Task: estimate the DFT-HSE06 result for C7H4O3Pb in P2_1/c.
Answer: calculated band gap 3.59 eV

Q: What does DFT-r2SCAN give for Mg3CrH7 in Cmcm?
A: The calculated band gap is 0.00 eV.

Task: estimate the DFT-HSE06 result for C10H12Cu2N10O2 in P2_1/c.
Answer: calculated band gap 4.00 eV

Task: estimate the DFT-HSE06 result for B5H11 (dihydropentaborane) in P2_1/c.
Answer: calculated band gap 5.78 eV

Q: What does DFT-HSE06 give for TiNi6Sn in P4/mmm?
A: The calculated band gap is 0.00 eV.

Q: What does DFT-HSE06 give for TlBeF3 in Pnma?
A: The calculated band gap is 5.75 eV.

Q: What does DFT-HSE06 give for C6H8ClN3O5 in P-1?
A: The calculated band gap is 4.17 eV.

Q: What does DFT-HSE06 give for Ba2Mg12Sn7 in P-3?
A: The calculated band gap is 0.13 eV.

Task: estimate the DFT-HSE06 result for K4(H2P2O7)2·H2O in C2/c.
Answer: calculated band gap 7.12 eV

Task: estimate the DFT-HSE06 result for AgCu2TaS4 in P-42m.
Answer: calculated band gap 2.78 eV

When Y2S3 (monoclinic, P21/m) is measured, the band gap is 2.58 eV.
Task: estimate the DFT-HSE06 result for Y2S3 (yttrium sesquisulfide) in C2/m.
Answer: calculated band gap 2.54 eV

Q: What does DFT-HSE06 give for wülfingite (zinc(II) hydroxide)?
A: The calculated band gap is 4.99 eV.

Task: estimate the DFT-HSE06 result for Na2Ba2BiSb in P-6m2.
Answer: calculated band gap 0.67 eV

Task: estimate the r2SCAN+rVV10 result for Ba2SrBiN in P4/mmm.
Answer: calculated band gap 0.00 eV

Q: What does DFT-r2SCAN give for Ca2InTaO6 in C2/m?
A: The calculated band gap is 4.35 eV.

Task: estimate the DFT-HSE06 result for Ag5CuF6 in P-1.
Answer: calculated band gap 0.00 eV